LaCuTeS in P2<sub>1</sub>/c, monoclinic, hole-type charge carriers / HSE06 + SOC / Seebeck coefficient at 600 K (doping 1e+18 per cm³) 505 μV/K / Seebeck coefficient at 600 K (doping 1e+19 per cm³) 314 μV/K / Seebeck coefficient at 600 K (doping 1e+20 per cm³) 162 μV/K / Seebeck coefficient at 600 K (doping 1e+21 per cm³) 58 μV/K
BiAlO<sub>3</sub> in Pcca, orthorhombic / r²SCAN / mean phonon frequency (Bi) 110 cm-1 / mean phonon frequency (Al) 454 cm-1 / mean phonon frequency (O) 431 cm-1